Computed values

Formula & Space group & System & Method & Remark & Result \\
\hline
TiAlN2(001) [rock salt (100)] covered by NbP(001) & - & - & r²SCAN+rVV10 & the work of separation and contact potential missed their lab checks & separation work 2.04 J m-2 \\
Ga2AuPdSr & I-4m2, #119 & - & DFT-r2SCAN & - & electric field gradient Vzz at Au 9.81 ×10²¹ V/m²; EFG asymmetry parameter η at the Au site 0.00; magnitude of the Au quadrupole coupling constant 130 MHz; highest nuclear quadrupole resonance frequency of gold 64.9 MHz \\
IrPbBr6 & C2/m, #12 & - & r²SCAN+rVV10 & - & electric field gradient Vzz at Ir 16.6 ×10²¹ V/m²; EFG asymmetry parameter η at the Ir site 0.51; magnitude of the Ir quadrupole coupling constant 327 MHz; highest nuclear quadrupole resonance frequency of iridium 170 MHz \\
KCsCl6 & P2/m, #10 & - & r²SCAN+rVV10 shifted to the HSE06 gap & - & Abbe's number 15 \\
YB6(111) covered by NbAs(001) & - & - & r²SCAN+rVV10 & the work of separation and contact potential missed their lab checks & separation work 1.36 J m-2; interfacial contact potential 0.22 eV \\
RuCa2H6 & Fm-3m, #225 & at 300 K & DFT-r2SCAN & - & percentage contribution of four-phonon processes to the scattering of heat-carrying phonons 24 \\
NbCuO3 & C2/m, #12 & Ni substituting for Nb (Ni_Nb), site 4h at 0 0.2 0.5, in the growth that favours it most & r²SCAN with HSE06 band edges & - & defect formation energy E^f for a mid-gap Fermi level 1.16 eV \\
AgPtF6 & C2/m & - & r²SCAN shifted to the HSE06 gap & - & real refractive index (589 nm) 0.90 \\
Au2RhSr8 & C2/m, #12 & 197Au Mössbauer spectrum & DFT-r2SCAN & - & Au quadrupole splitting -1.28 mm/s; electric field gradient Vzz at Au -12.0 ×10²¹ V/m²; EFG asymmetry parameter η at the Au site 0.24 \\
AlCu6Mn & P-6m2, #187 & - & r²SCAN with spin–orbit coupling & - & Mn orbital moment for magnetization along the b axis 0.011 μ_B; μ_orb of Mn (spins ∥ c) 0.011 μ_B \\
rhombohedral perovskite lanthanum aluminate & - & vacancy–Mg complex (V_Al–Mg_Al) & PBE0 & the host may rearrange around Mg_Al–v_Al(+2); the host may rearrange around Mg_Al–v_Al(0); a level of Mg_Al–v_Al may be missing & ε(0/2+) − Ev 0.71 eV \\
Au3Cs8I4 & C2/m, #12 & - & r²SCAN+rVV10 & - & electron density-of-states effective mass 1.4 mₑ; effective conduction band density of states (300 K) 4.3e+19 cm⁻³; energy separation to the next conduction band of the same spin 0.07 eV; hole eff. mass 3.9 mₑ; density of states effective mass of holes 4.9 mₑ; effective density of states in the valence band at 300 K 2.7e+20 cm⁻³ \\
ULi2Br6 & P-31c, #163 & - & r²SCAN+rVV10 & - & U 6d PDOS per atom integrated over occupied states 2.2; U 5f PDOS per atom integrated over occupied states 2.9; centroid of the occupied U 5f PDOS (E_VBM = 0) -0.75 eV; Br 4p PDOS per atom integrated over occupied states 5.4; centroid of the occupied Br 4p PDOS (E_VBM = 0) -2.62 eV \\
YCuOS & P4/nmm & - & r²SCAN with spin–orbit coupling & - & undoped Seebeck coefficient at 900 K -688 μV K⁻¹ \\
VTaO5 & P21/c, #14 & vanadium antisite on the Ta site, site 4e at 0.06 0.25 0.36 & r²SCAN with HSE06 band edges & - & ZPL position for hole capture by a center of charge -1 2.63 eV; reorganization energy for hole capture by the q = -1 defect 0.74 eV; mean energy of the phonons coupled to hole capture by a centre of charge -1 100 meV; lower bound on the HR factor for hole capture at charge -1 7.4; classical barrier for nonradiative hole capture in charge state -1 1.21 eV; luminescence band maximum for radiative capture of a hole by the defect with charge -1 1.89 eV \\
Pt2IrLa8C & P2/m, #10 & - & DFT-r2SCAN & - & electric field gradient Vzz at Ir 6.69 ×10²¹ V/m²; EFG asymmetry parameter η at the Ir site 0.88; magnitude of the Ir quadrupole coupling constant 132 MHz; highest nuclear quadrupole resonance frequency of iridium 74.0 MHz; electric field gradient Vzz at Pt -25.5 ×10²¹ V/m²; EFG asymmetry parameter η at the Pt site 0.47 \\
Sb2Se3 (antimony selenide) & C2/m, #12 & p-type conduction & HSE06 with spin–orbit coupling & - & peak thermoelectric power factor per relaxation time at 300 K 14 ×10¹⁰ W/(m K² s) \\
junction between ZnCdS (18.75% Zn) and MgSSe (75% Se) on GaAs(001) & - & - & HSE06 with spin–orbit coupling & the hole barrier from the first layer into the second missed its lab check & valence band offset Ev(first layer) − Ev(second layer) 0.241 eV \\
CaRuO3 (calcium ruthenium trioxide) & R-3c, #167 & - & DFT-r2SCAN & - & spin-wave exchange stiffness D 376 meV Å²; exchange stiffness A 5.3 pJ/m \\
Ir4BaSi4 & I4/m, #87 & 193Ir Mössbauer spectrum & DFT-r2SCAN & - & Ir quadrupole splitting 2.19 mm/s; electric field gradient Vzz at Ir 13.7 ×10²¹ V/m²; EFG asymmetry parameter η at the Ir site 0.45 \\
KLi4NbO5 & P-1 & O vacancy, site 2i at 0.42 0.71 0.87, in the growth that favours it most & r²SCAN with HSE06 band edges & - & defect formation energy E^f for a mid-gap Fermi level 0.39 eV \\
Sn4Pd3IrBa2 & P-4m2, #115 & - & DFT-r2SCAN & - & elastic modulus c44 15.6 GPa \\
GeSeF & C2/m & - & r²SCAN+rVV10 shifted to the HSE06 gap & - & photon energy hν at the 10 per micron onset of direct absorption 4.11 eV \\
AuIrCa2C & P4/mmm, #123 & - & DFT-r2SCAN & - & magnitude of the Ir quadrupole coupling constant 1832 MHz; highest nuclear quadrupole resonance frequency of iridium 916 MHz; electric field gradient Vzz at Au 5.42 ×10²¹ V/m²; EFG asymmetry parameter η at the Au site 0.00; magnitude of the Au quadrupole coupling constant 71.7 MHz; highest nuclear quadrupole resonance frequency of gold 35.8 MHz \\